Simulation summary

We ran LDA on cubic SnS (space group No. 216) and found that its heat of formation is -0.16 eV per atom. Measurements on SnS (Pnma) find a formation enthalpy of -100 kJ/mol (298 K).
When trigonal PdNiSi (space group No. 156) is calculated with PBE, the heat of formation is -0.47 eV per atom.
When rhombohedral Pb3HgSe4 (space group No. 166) is calculated with LAK (remark: doubtful: it includes the strain energy of another functional's geometry), the heat of formation is -0.48 eV per atom.
When orthorhombic Ga3PBiSb (space group No. 44) is calculated with PBE, the heat of formation is -0.11 eV per atom.
When WC-type HfS (space group No. 187) is calculated with PBE, the heat of formation is -1.51 eV per atom.
When trigonal Zr3Pb3C4Ge2 (space group No. 156) is calculated with rev-vdW-DF2, the heat of formation is 0.50 eV per atom.
When trigonal NaAu2Ag2P4 (space group No. 164) is calculated with PET-OMat-S (machine-learned potential), the heat of formation is 0.00 eV per atom.
When orthorhombic PbSi2Ge3 (space group No. 20) is calculated with PW91 (remark: doubtful: it includes the strain energy of another functional's geometry), the heat of formation is 0.15 eV per atom.